tetragonal copper(I) sulfide, temperature: 150 / r2SCAN / lattice thermal conductivity in its best direction at 150 K by the Boltzmann equation in r2SCAN 2.37 W/(m K) / mean lattice thermal conductivity with one isotope of each element at 150 K by the Boltzmann equation in r2SCAN 2.15 W/(m K) / share of the heat-carrying phonons' scattering that is by four-phonon collisions at 150 K by the Boltzmann equation in r2SCAN 10.1 % / free path beyond which half of the heat is carried at 150 K by the Boltzmann equation in r2SCAN 27.3 nm / lattice thermal conductivity along a at 150 K by the Boltzmann equation in r2SCAN 2.37 W/(m K) / lattice thermal conductivity along b at 150 K by the Boltzmann equation in r2SCAN 2.37 W/(m K)